With LAK on r2SCAN geometries, we obtain for an O atom (bonded to 1 In, 1 Ga and 1 Zn; to 2 In and 1 Ga without the defect; 1.79 Å from the defect) at an O vacancy (charge +2; the missing O was bonded to 1 In, 1 Ga and 1 Zn; nearest metals Zn at 1.9 Å, In at 2.2 Å, Ga at 2.5 Å, Ga at 3.2 Å and Ga at 3.3 Å) in underdense amorphous InGaZnO₄ of density 4.75 g/cm³ (remark: such values missed their lab check; a learned potential made the glass) a C_Q (e²qQ/h) of ¹⁷O of 5.35 MHz.